{"compound": "hydroxylated α-Al2O3 (0001) facet with bridge-bonded OH at a surface concentration of 15.3/nm²", "system": "S atom (in a molecule with no bond to the surface; bonded to H and C; accepting an H bond from O, donating an H bond to O) of intact adsorbed PhSH, at a coverage of 0.73/nm²", "method": "HSE06 ΔSCF on r²SCAN+rVV10 geometries", "remark": "not checked against measurements", "core-level S 2p3/2 binding-energy shift (relative to S bonded to H and C in gaseous PhSH) [eV]": -1.48}